Calculated properties

Formula  Case  Functional  Remark  Minimum principal static relative permittivity  Middle eigenvalue of the static dielectric tensor  Largest principal static dielectric constant
BaZrO₃ (perovskite, 8 f.u.) with Ba-for-Zr substitution (×1) and O vacancy (×1)  lowest-energy config. found, stress = 0, SG P1, pseudocubic a ≤ b ≤ c, single domain, 0 K, const. strain  r2SCAN+rVV10 with PBEsol's Born charges and ε∞  this method missed its lab check; a very soft mode makes the permittivity uncertain along one axis; the cell is polar, so this may be a frozen ferroelectric's response  33.0  45.3  65.3
8-formula-unit BaTiO₃ perovskite supercell with 1 Zn substituted for Ti and 2 La for Ba  single-domain Cm phase, lowest-energy configuration sampled, clamped at its stress-free lattice, 0 K, pseudocubic axes ordered a ≤ b ≤ c  PBEsol  the same calculation in r2SCAN+rVV10 missed its lab check; the cell is polar, so this may be a frozen ferroelectric's response  40.5  65.9  346